HSE06 hybrid DFT predicts that CsCl (P6_3/mmc, hexagonal) has a lowest Γ-point phonon frequency excluding acoustic modes (imaginary reported as negative) of 36.38 cm⁻¹. HSE06 hybrid DFT predicts that La2NiCuGe2 (P-6m2, hexagonal) has a DOS within ~0.2 eV of EF of 0.360 states/eV per atom.